DFT results

We ran r2SCAN+rVV10 on Ag2Th2O5 (C2/m) and found that its theoretical band gap is 2.67 eV.

When MgMn4Te5 (P4/nmm) is calculated with r2SCAN, the volume is 29.8 Å³ per atom.